r2SCAN+rVV10 run on otherwise H-covered Ge(001)-2×1, reaction GeCl3* + H* → GeCl2* + HCl(g) (elimination from an adsorbed fragment; the group's Cl leaves with the other site's H) at neighbouring atoms of two dimers in one row (Ge-GeCl3 and Ge-H), 2.56 nm² cell (remark: not checked against measurements; the path's product lies well above the lowest) finished: reaction energy (to the separated products) = 2.30 eV, reaction energy (to the adsorbed products, before desorption) = 2.04 eV, desorption energy of the gaseous product = 0.26 eV
optB88-vdW//rev-vdW-DF2 run on CuI* → Cu* + I*, θ-CuAl2(001), Al-terminated, 3.4 CH3CH(CH2)CH3·nm⁻² pre-adsorbed, supercell area of 1.46 nm² (remark: this method puts whole depositions too far uphill; the surface itself rearranges) finished: reaction energy (each species adsorbed separately) = -0.38 eV